First-principles data

amorphous SiO2 surface with an OH density of 4.1 nm⁻², reaction O-H* + O-W(NtBu)2(NMe2)* → (O)2W(NtBu)2* + HNMe2 (later ligand exchange; following O-H* + W(NtBu)2(NMe2)2 → O-W(NtBu)2(NMe2)* + HNMe2; the grafted W is bonded to one O of the surface), surface supercell of 1.45 nm² by rev-vdW-DF2//r²SCAN+rVV10 (remark: r2SCAN+rVV10 missed its lab check on barriers; may be largely strain; one patch of a glass that a learned potential made) -> Ea 0.61 eV, energy barrier of the reverse surface reaction, from adsorbed products 0.60 eV, energetic span of the reaction path, desorption included (largest rise from any state to a later one) 0.72 eV
Si(111) surface with its remaining dangling bonds terminated by H, reaction SiH4(g) → SiH3* + H* (dissociative adsorption) at two neighbouring top atoms (bare Si and bare Si), surface supercell of 1.15 nm² by rev-vdW-DF2//r²SCAN+rVV10 (remark: r2SCAN+rVV10 missed its lab check on barriers) -> surface reaction barrier from the adsorbed reactant, E_act -0.03 eV, apparent activation energy (TS relative to the separated reactants) -0.27 eV, barrier for the reverse reaction 2.24 eV, overall activation energy, largest rise from any state to a later one 0.00 eV